DFT results

compound & symmetry & case & method & screened local moment along a single axis in paramagnetic frontier-band DMFT [μ_B] \\
\hline
perovskite LaVO3 & No. 62 & bands: r2scan, kelvin: 600 & r2SCAN+DMFT on the frontier bands at 600 K, paramagnetic & 2 \\